Calculations on La on Hf's site in HfO2 (Pca21) (charge +1, spin 1, about C1 symmetry, nucleus: Hf with 7 O at 2.02 to 2.30 Å, 5.13 Å from the atom with the most spin, mean of 2 alike) with HSE (remark: a lower, rearranged state exists; the defect's images may have set the spin's place; the electron may be partly the host's own; the isotropic part lacks core polarization) yield an isotropic ¹⁷⁷Hf hyperfine coupling a of -12.6 MHz and an axial ¹⁷⁷Hf hyperfine coupling b (A∥ = a + 2b) of -0.50 MHz.